1. GaGeSbSe (P3m1, no. 156): r²SCAN+rVV10 and r²SCAN frequency of the most intense IR-active phonon 189 cm^-1, band strength A of the most intense IR absorption 363 km/mol, total IR intensity 401 km/mol, maximum polar-mode LO frequency ω_LO 297 cm^-1
2. CuMnGaS3 (Cm, no. 8): r²SCAN and HSE06 frequency of the most intense IR-active phonon 300 cm^-1, band strength A of the most intense IR absorption 318 km/mol, total IR intensity 1457 km/mol, maximum polar-mode LO frequency ω_LO 398 cm^-1
3. half-Heusler ZrCoBi: r2SCAN meta-GGA frequency of the most intense IR-active phonon 218 cm^-1, band strength A of the most intense IR absorption 1544 km/mol, total IR intensity 1577 km/mol, maximum polar-mode LO frequency ω_LO 267 cm^-1
4. MgFeF6 (P-1, no. 2): r²SCAN+U and HSE06 frequency of the most intense IR-active phonon 537 cm^-1, band strength A of the most intense IR absorption 677 km/mol, total IR intensity 2741 km/mol, maximum polar-mode LO frequency ω_LO 710 cm^-1
5. HgCd4Te5 (R3m, no. 160): r²SCAN+rVV10 and r²SCAN frequency of the most intense IR-active phonon 141 cm^-1, band strength A of the most intense IR absorption 505 km/mol, total IR intensity 1288 km/mol, maximum polar-mode LO frequency ω_LO 164 cm^-1
6. KCr(SO4)2 (P-3, no. 147): r²SCAN+U and HSE06 frequency of the most intense IR-active phonon 1028 cm^-1, band strength A of the most intense IR absorption 5439 km/mol, total IR intensity 9320 km/mol, maximum polar-mode LO frequency ω_LO 1287 cm^-1
7. InAlTe3 (Cc, no. 9): r²SCAN+rVV10 and r²SCAN frequency of the most intense IR-active phonon 254 cm^-1, band strength A of the most intense IR absorption 249 km/mol, total IR intensity 1114 km/mol, maximum polar-mode LO frequency ω_LO 362 cm^-1
8. 27H-SiC: r2SCAN meta-GGA frequency of the most intense IR-active phonon 800 cm^-1, band strength A of the most intense IR absorption 1564 km/mol, total IR intensity 2587 km/mol, maximum polar-mode LO frequency ω_LO 978 cm^-1; vs measured: SiC (phase not stated): zone-centre LO phonon = 970 cm⁻¹ (infrared lattice spectrum)